Simulation summary

* Ta2O5 (space group Cmmm): DFT (PBEsol) lattice constant a 3.845 Å, lattice constant b 13.02 Å, lattice constant c 3.865 Å, density 7.585 g/cm³, mean distance to the nearest neighbour 1.936 Å, shortest distance from Ta to its first shell of neighbours 1.903 Å; vs experiment: Ta2O5 (α, orthorhombic (low)): density = 8.3 g/cm³
* In4SbAsBi2 (space group I-4): DFT (r2SCAN) volume 35 Å³ per atom
* H2GaCl5 (space group P1): DFT (LDA) volume 20 Å³ per atom
* Y2ScRh3Ni3In3 (space group Imm2), ε_biax = +1% in the (010) plane, all other strains zero: DFT (r2SCAN) density of states within about 0.4 eV of the Fermi level 0.647 states/eV per atom, energy relative to the unstrained cell 3.088 meV/atom, mean in-plane stress, positive in tension 2.773 GPa
* Ni3AgAu2In6 (space group R-3), biaxially strained by +4.5% in the (0001) plane: DFT (PBEsol) (remark: without LO-TO splitting) highest zone-center phonon 250 cm⁻¹
* CaCuSb (space group P6_3/mmc): AM05 lowest optical phonon at the zone centre (negative if imaginary) 24.56 cm⁻¹
* Rb2AlGaSiGe (space group Cm): hybrid DFT (HSE06) volume 30 Å³ per atom
* SrRuNi (space group Imma): hybrid DFT (HSE06) formation energy 0.2 eV per atom
* ScCu4Ga (space group F-43m): PET-OMat-S (machine-learned potential) longitudinal speed of sound in a polycrystal 4.886 km/s, transverse speed of sound in a polycrystal 2.573 km/s, elastic Debye temperature 355.6 K
* Ga3Al2P4As (space group R3m): GFN1-xTB (tight binding) lowest optical phonon at the zone centre (negative if imaginary) 48.31 cm⁻¹
* YSbO3 (space group R3m): DFT (r2SCAN) lowest optical phonon at the zone centre (negative if imaginary) 151.7 cm⁻¹, mean lattice thermal conductivity at 300 K 7.274 W/(m K), lattice thermal conductivity across the c axis at 300 K 8.162 W/(m K), lattice thermal conductivity along the c axis at 300 K 5.497 W/(m K), mean lattice thermal conductivity at 300 K with a single isotope of each element 7.296 W/(m K)
* In4Al2AsP5 (space group P3m1): PET-MAD-S 1.6 (machine-learned potential) formation energy -0.5 eV per atom